Calculated properties

Compound, Space group, Case, Theory, Mean NN distance [Å], Average distance from the Ga site to its first coordination shell [Å]
Ga₂In₂N₃As, Pmm2, on the lattice of In2Al2N3As, DFT (r2SCAN), 2.073, 1.993